Simulation summary

Pd4AgAu2 [C2/c]
functional: EAM (force field)
bulk modulus B0: 171 GPa